Holes in rhombohedral Bi2Te3 [R-3m] was studied in HSE06 + spin-orbit coupling, where its absolute Seebeck coefficient S(T = 600 K) at doping level N = 1e+18 cm⁻³ equals 18 μV/K, its absolute Seebeck coefficient S(T = 600 K) at doping level N = 1e+19 cm⁻³ equals 94 μV/K, its absolute Seebeck coefficient S(T = 600 K) at doping level N = 1e+20 cm⁻³ equals 168 μV/K and its absolute Seebeck coefficient S(T = 600 K) at doping level N = 1e+21 cm⁻³ equals 72 μV/K. Valence-band holes in SrCa2BN3 [#123] was studied in r2SCAN + spin-orbit coupling (remark: The undoped crystal's own electrons and holes change the coefficient by 10 μV/K or more up to 10¹⁹ per cm³ at 600 K and up to 10¹⁹ at 900 K, and the second set's often at heavier doping and lower temperature too. Those values, of which some even have their sign reversed, hang on the gap, and on giving electrons and holes the same relaxation time. r2SCAN usually makes a gap too narrow. HSE06 gives these bands a gap of 0.87 eV), where its absolute Seebeck coefficient S(T = 600 K) at doping level N = 1e+18 cm⁻³ equals 223 μV/K, its absolute Seebeck coefficient S(T = 600 K) at doping level N = 1e+19 cm⁻³ equals 438 μV/K, its absolute Seebeck coefficient S(T = 600 K) at doping level N = 1e+20 cm⁻³ equals 254 μV/K and its absolute Seebeck coefficient S(T = 600 K) at doping level N = 1e+21 cm⁻³ equals 80 μV/K. Valence-band holes in BaSr2MgSi2O8 [#164] was studied in HSE06 + spin-orbit coupling, where its absolute Seebeck coefficient S(T = 600 K) at doping level N = 1e+18 cm⁻³ equals 817 μV/K, its absolute Seebeck coefficient S(T = 600 K) at doping level N = 1e+19 cm⁻³ equals 619 μV/K, its absolute Seebeck coefficient S(T = 600 K) at doping level N = 1e+20 cm⁻³ equals 421 μV/K and its absolute Seebeck coefficient S(T = 600 K) at doping level N = 1e+21 cm⁻³ equals 226 μV/K. Valence-band holes in OsSbSe [#14] was studied in r2SCAN + spin-orbit coupling (remark: The undoped crystal's own electrons and holes change the coefficient by 10 μV/K or more up to 10¹⁸ per cm³ at 900 K, and the second set's often at heavier doping and lower temperature too. Those values hang on the gap, and on giving electrons and holes the same relaxation time. r2SCAN usually makes a gap too narrow. HSE06 gives these bands a gap of 1.63 eV), where its absolute Seebeck coefficient S(T = 600 K) at doping level N = 1e+18 cm⁻³ equals 734 μV/K, its absolute Seebeck coefficient S(T = 600 K) at doping level N = 1e+19 cm⁻³ equals 536 μV/K, its absolute Seebeck coefficient S(T = 600 K) at doping level N = 1e+20 cm⁻³ equals 340 μV/K and its absolute Seebeck coefficient S(T = 600 K) at doping level N = 1e+21 cm⁻³ equals 153 μV/K.